{"compound": "HfTa4Nb2C7", "space_group": "C2/m", "system": "neutral C vacancy (next to 2 Hf, 1 Nb and 3 Ta), 28-atom cell, from the pure elements", "method": "PBEsol", "defect formation energy [eV]": 0.76}
{"compound": "ordered In0.5Ga0.5P0.5Sb0.5", "space_group": "I212121, No. 24", "system": "neutral P antisite on the Ga site, relative to the pure elements, supercell of 32 atoms", "method": "OFR2", "remark": "doubtful: it includes the strain energy of another functional's geometry", "defect formation energy [eV]": 2.10}